Computed values

With r²SCAN+rVV10, we obtain for Cu2CdSnTe2S2 (Fmm2) a Fermi-level density of states g(E_F) in the presence of SOC of 0.005 per eV per atom.

With HSE, we obtain for CaFe4O6 (Cmcm) an ion-clamped dielectric constant of 5.72, an index of refraction (n) of 2.39, a birefringence of 0.208, a reflectivity below the band gap of 0.168 and an α_el of 17.0 Å³ per formula unit.

Calculations on LiDyGe (P-62m) with r²SCAN with spin–orbit coupling (remark: The undoped crystal's own electrons and holes change the coefficient by 10 μV/K or more up to 10²⁰ per cm³ at 300 K, up to 10²⁰ at 600 K and up to 10²¹ at 900 K, and the second set's often at heavier doping and lower temperature too. Those values, of which some even have their sign reversed, hang on the overlap, and on giving electrons and holes the same relaxation time. r2SCAN can close a real gap. In the DFT code and without spin-orbit coupling, HSE06 gives these bands no gap) yield a thermopower of the undoped material at 300 K assuming DOS-proportional scattering of -69 μV K⁻¹, a thermopower of the undoped material at 600 K assuming DOS-proportional scattering of -62 μV K⁻¹ and a thermopower of the undoped material at 900 K assuming DOS-proportional scattering of -54 μV K⁻¹.

Calculations on BaAs2 (Pc) with HSE06 with spin–orbit coupling yield a thermoelectric power of the undoped crystal at 600 K of -289 μV K⁻¹ and a thermoelectric power of the undoped crystal at 900 K of -197 μV K⁻¹.